Simulation summary

GeSb2Se4 [R-3m] by r2SCAN+rVV10, averaged at 300 K => ⟨m_h*⟩ 0.22 m_0
SiH2 [C2/m] by HSE06 hybrid DFT => calculated minimum vertical gap between the valence and conduction bands 3.82 eV